1. hydroxylated SnO₂(110) surface of rutile carrying 4.7 terminal plus 4.7 bridging OH per nm², surface O atom (bonded to 2 Sn, and to Ga of the adsorbate; 0.7 Å below the adsorbate-free surface's top heavy atom) beside the adsorbed product of the step O-H* + GaEt3 → O-GaEt2* + C2H6, 0.78 nm⁻² coverage: r2SCAN ΔSCF on r2SCAN+rVV10 geometries (remark: its lab check passed, but had no case like this; the product may have lower forms) core-level O 1s binding energy (from the vacuum level of the adsorbate-free surface, calibrated to one measured line) 536.00 eV, core-level O 1s binding-energy shift (relative to the substrate's own line) -0.01 eV, initial-state part of the O 1s shift (relative to the substrate's own line) -0.09 eV, final-state (screening) part of the O 1s shift (relative to the substrate's own line) 0.08 eV
2. bare Ti(0001), O atom (in CHO2; bonded to C, and to 3 Ti of the surface; one of 2 alike) of reacted HCOOH (split into CHO2 (on Ti) and H (on Ti)), coverage 0.84 per nm²: PBEsol ΔSCF on r2SCAN+rVV10 geometries (remark: its lab check passed, but had no case like this; other products may be lower) core-level O 1s binding energy (from the Fermi level, calibrated to one measured line) 532.34 eV
3. pseudomorphic Al₀.₂₅Ga₀.₇₅N/GaN(0001), added O atom (bonded to 4 Ga at 2.03 to 2.06 Å; 1.6 Å into the GaN from the interface at the Ga face (0001) of GaN) at an N vacancy with added O (charge +1; 1.6 Å into the GaN from the interface at the Ga face (0001) of GaN) in a stack: PBEsol ΔSCF on HSE06 geometries (remark: atoms' shifts narrowly missed their lab check; one small model of the interface; the alloy is an ordered stand-in) core-level O 1s binding energy (from the valence band maximum of GaN, calibrated to one measured line) 531.06 eV
4. bare MgO(100), surface O atom (bonded to 4 Mg, and to C of the adsorbate; 0.5 Å above the adsorbate-free surface's top heavy atom) beside intact adsorbed hexafluoroacetylacetone (enol), coverage 0.71 per nm²: PBEsol ΔSCF on r2SCAN+rVV10 geometries (remark: its lab check passed, but had no case like this; at best metastable, as a reacted form is lower; a bond of the surface opens) core-level O 1s binding energy (from the vacuum level of the adsorbate-free surface, calibrated to one measured line) 536.22 eV, core-level O 1s binding-energy shift (relative to the substrate's own line) 2.18 eV